DFT results

Ag(O2)F (Cmcm) by r2SCAN+rVV10 => m_e* along a 3.9 mₑ, electron effective mass along [001] 5.0 mₑ, electron effective mass along the b axis 24 mₑ
CaPd2AsP (I4mm) by DFT-r2SCAN => real part of the dielectric constant at a wavelength of 633 nm 1.4, imaginary part of the dielectric constant at a wavelength of 633 nm 16
C6H14N8O4 (P21/c) by r2SCAN+rVV10 shifted to the HSE06 gap => E_onset (direct absorption, α = 1/μm) 4.65 eV, theoretical onset energy in excess of the band gap E_g 0.40 eV, E_onset (direct absorption, α = 10/μm) 4.68 eV, coefficient of direct absorption for 589 nm light 0.00 per μm, ideal PCE at 0.5 μm absorber thickness (direct transitions only) 0.0 %
FeCuZn2 (R-3m) by DFT-r2SCAN => maximum ρλ over the transport axes 26.9 ×10⁻¹⁶ Ω m²